Calculations on the (113) surface of Cr2B (Fddd) with r2SCAN yield a γ_surf of 3.3 J/m².